DFT results

r²SCAN+SOC gives a (11-20)-oriented surface of Sc2In2S (scandium indium sulfide) (#166) (8.7 Å thick) a mean density of states in a window of roughly ±0.2 eV centred on EF of 0.676 states/eV per atom.
PBEsol gives the (100) surface of RuRh2Pt (I4/mmm) (3.8 Å film) a mean density of states in a window of roughly ±0.2 eV centred on EF of 1.907 states/eV per atom.
HSE06 gives the (100) surface of In3Ga2Te3Se2 (I4/mmm) (6.2 Å film) a mean density of states in a window of roughly ±0.2 eV centred on EF of 0.328 states/eV per atom.
PBEsol gives a (110)-oriented surface of Ir4RhAl5 intermetallic (#123) (6.3 Å thick) (remark: doubtful) a mean density of states in a window of roughly ±0.2 eV centred on EF of 0.474 states/eV per atom.